{"formula": "lutetium oxide iodide (LuOI)", "sg": "P4/nmm", "xc": "r2SCAN+rVV10", "maximum eigenvalue of the hole effective-mass tensor [m₀]": 4.63, "energy separation to the next band at the valence band maximum [eV]": 0.22, "closest approach in energy of the next band to the lowest conduction band in the vicinity of the CBM [eV]": 0.00, "smallest energy separation to the next band among states near the valence band maximum [eV]": 0.00, "splitting between the spin-up and spin-down conduction band minima [eV]": 0.00, "energy separation between the VBM and the opposite-spin valence band edge [eV]": 0.00}
{"formula": "K1 La1 O6 Sn2", "sg": "Pmn21", "xc": "r²SCAN", "maximum eigenvalue of the hole effective-mass tensor [m₀]": 4.12, "energy separation to the next band at the valence band maximum [eV]": 0.02, "closest approach in energy of the next band to the lowest conduction band in the vicinity of the CBM [eV]": 2.47, "smallest energy separation to the next band among states near the valence band maximum [eV]": 0.00, "splitting between the spin-up and spin-down conduction band minima [eV]": 0.00, "energy separation between the VBM and the opposite-spin valence band edge [eV]": 0.00}
{"formula": "ordered BiSI0.5Br0.5", "sg": "Pmm2", "xc": "r2SCAN+rVV10", "maximum eigenvalue of the hole effective-mass tensor [m₀]": 1.55, "energy separation to the next band at the valence band maximum [eV]": 0.32, "closest approach in energy of the next band to the lowest conduction band in the vicinity of the CBM [eV]": 0.00, "smallest energy separation to the next band among states near the valence band maximum [eV]": 0.12, "average in-plane electron effective mass [m₀]": 0.15}
{"formula": "2H-LiNbS2", "sg": "P63/mmc", "xc": "r²SCAN", "maximum eigenvalue of the hole effective-mass tensor [m₀]": 0.64, "energy separation to the next band at the valence band maximum [eV]": 0.97, "closest approach in energy of the next band to the lowest conduction band in the vicinity of the CBM [eV]": 0.45, "smallest energy separation to the next band among states near the valence band maximum [eV]": 0.64, "splitting between the spin-up and spin-down conduction band minima [eV]": 0.00, "energy separation between the VBM and the opposite-spin valence band edge [eV]": 0.00}
{"formula": "strontium orthogermanate (Sr2GeO4)", "sg": "Fddd", "xc": "r²SCAN", "maximum eigenvalue of the hole effective-mass tensor [m₀]": 3.47, "energy separation to the next band at the valence band maximum [eV]": 0.22, "closest approach in energy of the next band to the lowest conduction band in the vicinity of the CBM [eV]": 1.48, "smallest energy separation to the next band among states near the valence band maximum [eV]": 0.00}
{"formula": "F1 Mn1 Sb1 Sr1", "sg": "P4/nmm", "xc": "r²SCAN", "remark": "or more", "maximum eigenvalue of the hole effective-mass tensor [m₀]": 50}
{"formula": "Ag1 Cl2 Rb1", "sg": "Cmcm", "xc": "r²SCAN", "maximum eigenvalue of the hole effective-mass tensor [m₀]": 6.834, "energy separation to the next band at the valence band maximum [eV]": 0.20, "highest conduction- or valence-band effective mass m* in any direction [m₀]": 6.83, "larger of the electron and hole density-of-states effective masses [m₀]": 2.98}
{"formula": "monoclinic GaAlO3", "sg": "C2/m", "xc": "r²SCAN", "maximum eigenvalue of the hole effective-mass tensor [m₀]": 6.71, "energy separation to the next band at the valence band maximum [eV]": 0.68, "closest approach in energy of the next band to the lowest conduction band in the vicinity of the CBM [eV]": 2.21, "smallest energy separation to the next band among states near the valence band maximum [eV]": 0.32}